First-principles data

Crystal; Space group; System; Method; Remark; Result
beta-acetonitrile (C2H3N); Cmc21; at 1 GPa; rVV10; -; harmonic average of the effective mass of holes over crystal directions 1.583 m0
cubic Mn2CoIn; F-43m; (001) biaxial strain, ε = +3.6%; GAM; doubtful; V/N 16.2 A^3/atom
rhombohedral In4NPSb2; R3m; (0001) biaxial strain, ε = -3%; r²SCAN; -; "electronic density of states near the Fermi level (within about 0.2 eV) 0.174 states/eV per atom; elastic strain energy 16.11 meV/atom; half-trace of the in-plane stress tensor (compression negative) -3.102 GPa"
orthorhombic VIrRhCo; Pmmm; -; SevenNet-l3i5 (machine-learned potential); -; E_form -0.31 eV per atom
tetragonal MgPt2Al; P4/mmm; -; DFT-LDA; -; V/N 14.6 A^3/atom
monoclinic Bi2Si2O7; C2/m; (001) biaxial strain, ε = -0.5%; mBJ; -; electron band mass 0.79 m0
Zr2SiGeO8; I-4m2; -; HSE; -; "computed lowest direct bandgap 6.793 eV; harmonic average of the effective mass of holes over crystal directions 2.678 m0; optical transition energy (median) 11.11 eV"
trigonal W3TaS2Se4Te2; P3m1; P3m1-type order, 4% pairs of dissimilar atoms; mBEEF; doubtful: it includes the strain energy of another functional's geometry; configurational energy relative to the ordered P3m1 structure containing 0% unlike pairs -2.282 meV/atom
tetragonal HgSn2Zn3O6; P4mm; -; MS2; -; electronic density of states near the Fermi level (within about 0.4 eV) 0.192 states/eV per atom
orthorhombic Ag2BiAsSe4; Imma; -; SevenNet-l3i5 (machine-learned potential); -; "modulus of rigidity (Hill average) 15.86 GPa; E_Hill 43.81 GPa; Voigt-Reuss-Hill Poisson ratio ν_VRH 0.381; aggregate compressional wave velocity VP 3.394 km/s; transverse acoustic velocity vT in polycrystalline form 1.489 km/s; elastic-constant Debye temperature TD 174.3 K"
tetragonal Pb2SnTi3O9; P4/mmm; -; HSE; -; computed lowest direct bandgap 2.364 eV
NiAs-type ScTe; P63/mmc; -; r²SCAN; doubtful; average vF 2.979 10⁵ m/s